{"formula": "LaScNi2Ga2 (10-10) surface", "sg": "P-3m1", "case": "thickness t = 14.7 Å", "xc": "HSE12s", "theoretical band gap [eV]": 0.00}
{"formula": "Cu6Zn", "sg": "R-3", "case": "cadmium-on-zinc substitution (CdZn), site fraction 1/4", "xc": "BEEF-vdW", "density of states within about 0.4 eV of the Fermi level [states/eV per atom]": 0.292}
{"formula": "AcHO2", "sg": "P21", "case": "scandium-on-actinium substitution (ScAc), site fraction 1/8", "xc": "HISS", "remark": "doubtful: the cell isn't fully relaxed", "theoretical widest gap near the Fermi level [eV]": 5.739, "theoretical gap between filled and empty levels [eV]": 5.739}
{"formula": "La2Pd6Sn (10-11) surface", "sg": "P-3m1", "case": "thickness t = 3.9 Å", "xc": "r2SCAN meta-GGA", "theoretical band gap [eV]": 0.00}
{"formula": "TaPd3 (100) surface", "sg": "P21/m", "case": "thickness t = 9.5 Å", "xc": "TM", "remark": "doubtful: it includes the strain energy of another functional's geometry", "surface energy [J/m2]": 2.32}
{"formula": "ZrNb4Mn5 (110) surface", "sg": "P4/mmm", "case": "thickness t = 4.3 Å", "xc": "HSE06 hybrid DFT", "theoretical band gap [eV]": 0.00}
{"formula": "Ba2Pd4AuSb3", "sg": "P-4m2", "xc": "vdW-DF2", "density of states within about 0.4 eV of the Fermi level [states/eV per atom]": 0.497}
{"formula": "ordered HfNiSi1.25Ge0.75", "sg": "Cm", "xc": "HSE06 hybrid DFT", "volume [Å³/atom]": 14.8}
{"formula": "RaCd2P2", "sg": "I4/mmm", "xc": "r2SCAN meta-GGA", "mean electron mass [m_e]": 0.29}
{"formula": "KSrBrI2", "sg": "Cmcm", "case": "sulfur-on-bromine substitution (SBr), 25% S-doped", "xc": "HSE06 hybrid DFT", "theoretical widest gap near the Fermi level [eV]": 2.967, "theoretical gap between filled and empty levels [eV]": 1.777, "net spin moment of the cell [μB]": 1}
{"formula": "Hg10SSeTe8", "sg": "P1", "case": "neutral Te vacancy (site 3 of 8), 40-atom cell", "xc": "r2SCAN-L", "theoretical gap between filled and empty levels [eV]": 0.000}
{"formula": "V4Fe5Al (101) surface", "sg": "P4/mmm", "case": "thickness t = 11.1 Å", "xc": "r2SCAN meta-GGA", "remark": "doubtful", "work function [eV]": 3.93}